Calculated properties

Calculations on tetragonal Cs2SrCdSb2 (P-4m2, no. 115) with GGA-PBEsol yield a calculated Eg^dir of 0.778 eV.